Computed values

amorphous HfO2 with 6.7 OH per 100 Å², then with 1.7 OH per 100 Å² replaced by Cl, recoil ejection of HfCl from the surface, kick along the outward normal to the group HfCl as a whole with ligands that it shared with its neighbours, which has 6 Hf-O and 1 Cl-Hf bonds to the surface and whose Hf lies 3.57 Å below the highest atom, 1.19 nm² cell at 0 K; r2SCAN molecular dynamics (remark: not checked against measurements; may be off, as the trajectory didn't conserve energy well; a learned potential made the glass); outward kinetic energy left to the HfCl(OH)3 once it has escaped (estimated after a recoil of 13.71 eV) 0.77 eV